compound  symmetry  system  method  remark  theoretical direct gap E_g,dir [eV]
Ca₂CoO₃Br  P4/nmm, tetragonal  -  HISS  -  3.742
NaBiSn₂O₆  Cmm2, orthorhombic  -  DFT (PBEsol)  -  2.176
PbCd₂STe₂  Imm2, orthorhombic  -  hybrid DFT (HSE06)  -  1.908
NaCaTlSi  F4̄3m, cubic  -  DFT (PBEsol)  doubtful: the gap is so narrow that the bands may be crossed or inverted  0.209
Li6AsBi  P-6m2  -  DFT (r2SCAN)  -  1.501
Ba2PbTe3  P-3m1  +2% biaxial strain in the (0001) plane, other dimensions held  DFT (PBEsol)  -  1.537
YHCl₂  P6₃/mmc, hexagonal  -0.5% uniaxial strain along [1-100]  DD-RSH-CAM  -  6.629
ScGaInAlN₄  Pm, monoclinic  -  hybrid DFT (HSE06)  -  2.889